DFT results

When BaPd2AgIn4 [R-3m] is calculated with r²SCAN, the electrons per atom (filled shells, Ba 5p) is 5.9, the band centre from the Fermi level (filled shells, Ba 5p) is -14.03 eV, the electrons per atom (filled shells, Pd 4d) is 9.4, the band centre from the Fermi level (filled shells, Pd 4d) is -3.07 eV, the electrons per atom (filled shells, Ag 4d) is 9.7 and the band centre from the Fermi level (filled shells, Ag 4d) is -5.58 eV.
When monoclinic C16H12Cl4N2 [P21/c] is calculated with HSE, the calculated least direct gap is 3.11 eV and the calculated band gap with spin-orbit coupling is 3.00 eV.
When trigonal zinc oxide [P3m1] is calculated with r²SCAN, the elastic constant (C11) is 210 GPa, the elastic constant (C12) is 131 GPa, the elastic constant (C13) is 110 GPa, the elastic constant (C33) is 228 GPa, the elastic constant (C44) is 37.0 GPa and the elastic constant (C14) is 0.0 GPa.
When cubic TiPdPtGa [F-43m] is calculated with r²SCAN, the unscreened plasma energy of free electrons is 3.99 eV, the lowest plasmon is 13.52 eV, the sunlight absorbed by an opaque piece is 47 %, the daylight through a 10 nm film is 30 % and the mean interband ε2 from 800 to 2500 nm is 35.
We ran r²SCAN on Gd2Co7-type La2Co7 and found that its density is 8.25 g/cm³.
When rhombohedral La8Ge3PTe4 [R-3m] is calculated with r²SCAN+rVV10 (remark: metallic, and in good metals electrons carry most of the heat), the bulk over shear modulus is 1.69, the longitudinal sound speed is 4.23 km/s, the transverse sound speed is 2.43 km/s, the mean sound speed is 2.70 km/s, the Debye temperature is 253 K and the minimum lattice thermal conductivity is 0.50 W/(m K).
When YScRh2 [P4/mmm] is calculated with r²SCAN, the states at the Fermi level per eV per atom of its element (Y 4d) is 0.23, the states at the Fermi level per eV per atom of its element (Sc 3d) is 0.26 and the states at the Fermi level per eV per atom of its element (Rh 4d) is 0.31.
When monoclinic Ba2In3Ge [Cm] is calculated with r²SCAN, the interband ε2 (0.5 eV) is 25, the interband ε2 (0.75 eV) is 24, the interband ε2 (1 eV) is 20, the interband ε2 (1.25 eV) is 21, the interband ε2 (1.5 eV) is 19 and the interband ε2 (2 eV) is 20.
We ran r²SCAN+rVV10 on orthorhombic KCuBr2 [Cmcm] and found that its distance to the next valence band is 0.03 eV.
When tetragonal Nb2FeCo9 [P4/mmm] is calculated with r²SCAN, the nearest neighbours (Co–Co) is 2.48 Å, the nearest neighbours (Fe–Co) is 2.48 Å and the nearest neighbours (Nb–Co) is 2.54 Å.
We ran r²SCAN on Y2Ir3GaSi4 [P-4m2] and found that its interband ε2 (3 eV) is 11 and its interband ε2 (5 eV) is 8.4.
When Ga2RuBr8 [C2/m] is calculated with r²SCAN+rVV10, the energy above hull is 26 meV/atom, the cohesive energy is 2.97 eV/atom and the density is 4.57 g/cm³.